DFT results

[rVV10] tantalum(IV) telluride (R3m, no. 160), 2D form, 1 layer thick: energy of cleavage = 0.49 J/m²
[DFT (LDA)] Sc2GaSn3, slab cut parallel to the (001) plane, approximately 8 Å thick, indexed in the ordered unit cell, with Zn on the outermost Sn sites: calculated band gap = 0.00 eV
[DFT (PBEsol)] HfTiSn (P-62m): atomic volume = 19.9 Å³/atom
[r2SCAN+rVV10] ordered W0.25Mo0.75STe (Pmm2, no. 25), neutral vacancy on the Te sublattice (V_Te) (next to 3 Mo), supercell size: 24 atoms: mean radial displacement of the defect's first coordination shell (positive outward) = -0.067 Å, maximum displacement of a host atom from its unrelaxed position = 0.079 Å
[DFT (r2SCAN)] Al5NAs4(010) surface (Cm, no. 8), 7.7 Å slab: calculated minimum direct band gap = 1.673 eV
[r2SCAN+D3(BJ)] PdSeS (P3m1), sheet, 1 layer (remark: doubtful): electron affinity χ = 4.67 eV
[vdW-DF3-opt1] CsAgTeS3 (P21/c), (001) surface, 12.2 Å film: electron affinity χ = 4.38 eV
[DFT (PBEsol)] MnRhNiAl (F-43m, no. 216): formation energy per atom = -0.49 eV atom⁻¹
[MACE-MPA-0 (machine-learned potential)] ordered Hf0.25Ti0.75S2 (R-3m, no. 166): Debye temperature from elastic constants = 319.1 K
[SOGGA] SnSb3Te6 (Cm, no. 8), 2D form, 1 layer thick: work function = 4.76 eV
[r2SCAN+rVV10] Pd4NiAlP (P4/mmm, no. 123), Zn-on-Pd substitution (Zn_Pd), sublattice concentration 1/16: density of electronic states g(E) within roughly 0.4 eV on either side of the Fermi level = 0.312 states/eV per atom
[DFT (PBEsol)] chalcopyrite silver indium ditelluride, Sc-on-In substitution (Sc_In), sublattice concentration 1/8: substitution energy E_sub = -1.43 eV
[DFT (r2SCAN)] Ni7AgB4 (Amm2), far pair: density of electronic states g(E) within roughly 0.4 eV on either side of the Fermi level = 0.538 states/eV per atom, defect–defect interaction energy (negative if attractive) = -0.270 eV
[SCAN+rVV10] Ag6InAu (P4/mmm, no. 123): calculated band gap = 0.00 eV
[optPBE-vdW] GdPdSb2 (P4/nmm, no. 129): density of electronic states g(E) within roughly 0.2 eV on either side of the Fermi level = 0.738 states/eV per atom, degree of spin polarisation around EF = -17.68 %, largest local spin magnetic moment μ_spin = 6.725 Bohr magnetons
[HISS] Ti5Si3O (P6_3/mcm, no. 193): density of electronic states g(E) within roughly 0.4 eV on either side of the Fermi level = 0.336 states/eV per atom
[DFT (r2SCAN)] La5Al2Sn (I4/mcm), neutral La vacancy (14-fold site), 32-atom cell: mean radial displacement of the defect's first coordination shell (positive outward) = -0.049 Å, maximum displacement of a host atom from its unrelaxed position = 0.192 Å
[DFT (PBEsol)] Ca3Mg3In2 (P-62m), neutral In vacancy, 24-atom cell: density of electronic states g(E) within roughly 0.4 eV on either side of the Fermi level = 0.727 states/eV per atom
[DFT (r2SCAN)] HfTi4Al2C3 (R3m, no. 160), Zr-on-Hf substitution (Zr_Hf), sublattice concentration 1/4: substitution energy E_sub = 0.14 eV
[PET-OMat-S (machine-learned potential)] Ru6Co8CuAg (P1, no. 1): isotropic aggregate VS = 2.925 km/s, Debye temperature from elastic constants = 418.6 K
[hybrid DFT (HSE06)] Bi3SbGe2O10 (P1, no. 1) (remark: doubtful: it includes the strain energy of another functional's geometry): formation energy referenced to the Cmc21 phases of Bi2GeO5 and Sb2GeO5 = 2.962 meV atom⁻¹
[DFT (LDA)] V4Al3(100) surface (I4/mmm, no. 139), 4.7 Å slab (remark: doubtful: it includes the strain energy of another functional's geometry): E_surf = 2.58 J/m²
[DFT (r2SCAN)] Ca2MgAu(110) surface (P4/mmm, no. 123), 7.6 Å slab: average nearest-neighbour interatomic distance = 3.109 Å, slab thickness d between the centres of the outermost atoms = 5.139 Å, shortest nearest-neighbor distance = 2.956 Å
[DFT (PBEsol)] HfZrAg(100) surface (P4/nmm, no. 129), 7.7 Å slab: work function = 3.54 eV